First-principles data

Task: estimate the DFT (r2SCAN) result for the (112̄0) surface of 2H-Si₀.₅Ge₀.₅ (3.9 Å film, hydrogen-capped).
Answer: theoretical lowest direct bandgap 3.590 eV

Q: What does DFT-PBE give for monoclinic NbW₂Mo (space group C2/m, #12)?
A: The density of states N(E) averaged over approximately EF ± 0.4 eV is 0.472 states/eV per atom.